Crystal & Space group & System & measured & Method & Remark & Result \\
\hline
Sc$_4$InAl$_2$N$_7$ & R-3m, rhombohedral & - & - & DFT-r2SCAN & - & hole effective mass (harmonic mean over directions) 0.654 m_0 \\
Pt$_2$In$_3$ & P-3m1, trigonal & uniaxial strain ∥ [0001]: -3% & - & DFT-HSE06 & - & DOS near E$_F$ (about ±0.2 eV) 0.191 states/eV per atom \\
SnBr$_2$ & P4$_2$/mnm, tetragonal & - & SnBr2 (Pnma): band gap 3.4 eV & GW (G0W0 from r²SCAN) & - & computed band-gap energy 2.39 eV \\
In$_2$Hf$_2$O$_7$ & C2/m, monoclinic & - & - & DFT-r2SCAN & - & ρ 7.027 g/cm^3; mean nearest-neighbor separation 1.985 Å; lattice constant a 6.760 Å; unit-cell parameter b 9.054 Å; c 5.475 Å; β angle of the conventional unit cell 99.83 deg \\
IrNi$_3$Au$_6$Al$_2$ & P3m1, trigonal & - & - & PET-OMat-S (machine-learned potential) & - & second-order elastic constant C$_{11}$ 154.4 GPa; second-order elastic constant C$_{12}$ 157.6 GPa; second-order elastic constant C$_{13}$ 98.35 GPa; second-order elastic constant C$_{33}$ 132.2 GPa; second-order elastic constant C$_{44}$ 28.32 GPa \\
BaZn$_2$ & C2/c, monoclinic & - & - & DFT-HSE06 & - & DOS near E$_F$ (about ±0.4 eV) 0.530 states/eV per atom \\
CsPbCoH$_6$ & Cm, monoclinic & - & - & DFT-PBEsol & - & E$_{form}$ -0.08 eV/atom \\
Cd$_3$ZnSe$_2$Te$_2$ & R3m, rhombohedral & - & - & DFT (LDA) & - & bulk elastic modulus 58 GPa \\
Ti3Ru4 & I4/mmm & - & - & AM05 & - & volume 14.1 Å3/atom \\
Ca$_2$Ta$_2$O$_7$ & C2/m, monoclinic & - & - & WC & - & computed smallest direct gap 4.664 eV \\
BaAl$_2$SnO$_6$ & R-3, rhombohedral & fixed BaAl$_2$PbO$_6$ cell & - & DD-r²SCANH & - & computed smallest direct gap 6.949 eV \\
PdNi$_2$AsTe & P2$_1$/m, monoclinic & - & - & DFT-r2SCAN & - & DOS near E$_F$ (about ±0.2 eV) 0.623 states/eV per atom \\
BaRuO$_4$ & I4$_1$/a, tetragonal & - & - & MS1 & not the ground state; doubtful: it includes the strain energy of another functional's geometry & E$_{form}$ -1.74 eV/atom \\
Ga$_4$B$_3$P$_7$ & Imm2, orthorhombic & - & - & DFT-r2SCAN & - & volume 16.2 Å3/atom \\
CoNi$_3$Sn$_2$ & P-3m1, trigonal & - & - & DFT-HSE06 & - & DOS near E$_F$ (about ±0.2 eV) 0.442 states/eV per atom \\
Hf$_2$Se$_3$ & C2/m, monoclinic & - & - & DFT-r2SCAN & - & E$_{form}$ -1.43 eV/atom \\
Rb$_2$TaBr$_6$ & Fm-3m, cubic & - & - & WC & - & lowest optical phonon frequency at Γ (imaginary shown as negative) 22.21 cm-1 \\
C$_6$H$_{12}$N$_3$OP & R3m, rhombohedral & - & - & HSE12s & - & computed smallest direct gap 5.765 eV; hole effective mass (harmonic mean over directions) 1.934 m_0 \\
Hf$_2$Ti$_3$Fe & R-3m, rhombohedral & - & - & DFT-r2SCAN & - & DOS near E$_F$ (about ±0.2 eV) 0.990 states/eV per atom \\
K$_2$Ga$_2$As$_3$ & P2$_1$/c, monoclinic & uniaxial strain ∥ [100]: +1.5% & - & GAM & - & m$_e$* 0.16 m_0 \\
AsCl$_5$ & P2$_1$/c, monoclinic & - & - & rVV10 & - & E$_{form}$ -0.59 eV/atom \\
CsRb$_3$P$_2$Br$_{10}$ & Pmm2, orthorhombic & - & - & DFT-r2SCAN & - & aggregate shear-wave velocity V$_S$ 1.360 km/s; elastic Debye temperature θ$_D$ 135.3 K \\
antiperovskite Sc3InN & Pm-3m & +1.5% uniaxial strain along [001] & - & AM05 & - & reflectivity R(λ = 589 nm) 53.40 %; real part of the complex refractive index at 589 nm 4.138; optical constant k at λ = 589 nm 3.020; real part of the complex refractive index at 193 nm 1.063; optical constant k at λ = 193 nm 2.039 \\
CoVO4 & P2/c & - & - & DFT-HSE06 & - & computed band-gap energy 1.57 eV \\